With r2SCAN meta-GGA, we obtain for TiMn3Co4 (Im-3m) a formation energy of -0.3 eV/atom.
Calculations on lanthanum rhodium telluride (La₂Rh₅Te₃) (P4̄m2, No. 115) with r2SCAN meta-GGA yield a formation energy of -0.8 eV/atom.
Calculations on rubidium silver selenide (RbAg₃Se₂) (C2/m, No. 12) with DFT (PBE) yield a formation energy of -0.4 eV/atom.
With r2SCAN meta-GGA, we obtain for sodium tantalum tungsten sulfide (NaTaWS₄) (P2/m, No. 10) (no spin) a formation energy of -1.1 eV/atom.